Calculated properties

transition-state theory on r2SCAN+rVV10 (no better than guessing on published processes) gives the initial uptake of MoCl5 after the inhibitor CF3COOH (100 Pa; a layer with a one-molecule gap in each cell wherever it stays) on bare Mo(110) vs. a-SiO₂ (4.1 OH/nm²) (under 10 Pa of precursor) (remark: this method missed its lab check on sticking probabilities; first steps on ideal surfaces, not a film's selectivity; one patch of a glass that a learned potential made; the slab has a lower form; this approach missed its lab check on selectivity; uptake on Mo(110) is rough) a log10 of the uptake selectivity for Mo(110) over SiO₂ (ratio of rates) at 250 °C of 1.0.